ordered Y3Hf0.5Ti0.5O (P4/mmm) (1 + 1 superlattice) was studied in PBEsol, where its density equals 6.197 g/cm³, its mean distance to the nearest neighbour equals 2.561 Å, its lattice constant a equals 6.705 Å, its lattice constant c equals 4.719 Å, its mean distance from Hf to its 12 nearest neighbours equals 3.351 Å and its mean distance from Ti to its 12 nearest neighbours equals 3.344 Å.